Computed values

Crystal & Symmetry & Case & Method & Remark & Result \\
\hline
tetragonal Hg8S3Se4Te & #123 & - & r2SCAN meta-GGA & doubtful & density of states within about 0.4 eV of the Fermi level 0.374 states/eV per atom \\
TiNBr & R-3m & -0.75% biaxial strain in the (0001) plane & DFT-LDA & - & mean electron effective mass 1.32 m_e \\
Ti2NbMo5 & P42/mmc & - & DFT (PBEsol) & - & formation energy -0.1 eV/atom \\
NbRu5PtAl5 & I-4m2 & - & r2SCAN meta-GGA & - & density of states within about 0.4 eV of the Fermi level 0.375 states/eV per atom; shear modulus (Hill average) 124.8 GPa; Young's modulus (Hill average) 316.7 GPa; elastic constant C11 392.2 GPa; elastic constant C12 143.3 GPa; elastic constant C13 147.1 GPa \\